Q: What does r2SCAN on HSE06 geometries give for F on O's site next to F on O's site in monoclinic ZrO2 (P21/c) (charge +1, spin 1/2, on the O site with 3 Zr at a mean 2.09 Å and the O site with 3 Zr at a mean 2.09 Å, about C1 symmetry, nucleus: Zr with 7 O at 2.07 to 2.27 Å, 3.28 Å from the atom with the most spin) (remark: not checked against measurements)?
A: The C_Q(⁹¹Zr) is -16.8 MHz.